Calculated properties

LiYF4 (P4/mmm) was studied in GW (G0W0 from r2SCAN), where its computed E$_{gap}$ equals 11.09 eV. Experiment gives LiYF4 (scheelite, I41/a) a band gap of 10.0 eV.